Ac4Se2TeSH4 in C2/m, #12 by HSE06 => E_mix (ref. Ac2SeTeH2 and Ac2SeSH2, both P-3m1) 25.40 meV atom⁻¹